Computed values

With rev-vdW-DF2, we obtain for Ir in place of one Mo atom 1.7 Å below the Si-terminated hexagonal MoSi2(10-11) surface a height of Ir above the clean surface's top atoms of -1.93 Å, a displacement of Ir from the lattice site of 0.27 Å, a distance from Ir to the nearest Si of 2.45 Å, a Bader charge of Ir of -1.30 e and a largest displacement of a host atom of 0.26 Å.